NaLiCo2O4 in R-3m, 1 + 1 superlattice by r2SCAN meta-GGA -> directional harmonic mean hole mass ⟨1/mh*⟩⁻¹ 3.766 mₑ
Sr₄MgTe₅ in R3̄m, no. 166 by DFT (PBEsol) -> directional harmonic mean hole mass ⟨1/mh*⟩⁻¹ 0.351 mₑ, Voigt–Reuss–Hill shear modulus 21.07 GPa, E_Hill 53.34 GPa, elastic modulus C11 61.81 GPa, elastic modulus C12 23.78 GPa
MgZn₂S₂Te in Imm2, no. 44, -1.6% strain applied along the [100] axis by PET-OMAD-S (machine-learned potential) -> average lattice thermal conductivity at 300 K 8.585 W/(m K), average lattice thermal conductivity of the isotopically pure crystal at 300 K 8.928 W/(m K)
HfTaSe₄ in C2/m, no. 12 by rVV10 -> volume 24 Å3/atom
chalcopyrite CuInS₂ in I4̄2d, no. 122, at p = 1.5 GPa by PBEsol0 -> calculated band-gap energy 1.8 eV [experimental value: CuInS2 (chalcopyrite, I-42d) at ambient pressure: band gap = 1.55 eV]
anti-rutile Ti₂N by DFT (PBEsol) -> density of states N(E) averaged over approximately EF ± 0.4 eV 0.504 states/eV per atom
SnGe4 in R3m, +0.8% uniaxial strain along [0001] by r2SCAN meta-GGA -> unit-cell edge length a 4.142 Å, c lattice constant 51.24 Å, density 5.355 g/cm3, average nearest-neighbor distance ⟨dNN⟩ 2.513 Å, shortest Sn nearest-neighbour distance 2.588 Å, longest Sn–neighbour distance in the first coordination sphere 2.668 Å
RuIr2Ag in P3m1 by DFT (PBEsol) -> volume 15 Å3/atom